Computed values

Calculations on CaFeGaO4 (Cmcm) with r2SCAN + spin-orbit coupling yield a magnetic anisotropy constant of 0.076 MJ/m³ and a magnetic anisotropy energy of 0.043 meV per magnetic atom.
With r²SCAN, we obtain for VCrCoGa (F-43m, no. 216) a nearest neighbours (Cr–Ga) of 2.52 Å, a nearest neighbours (V–Co) of 2.52 Å and a nearest neighbours (V–Cr) of 2.52 Å.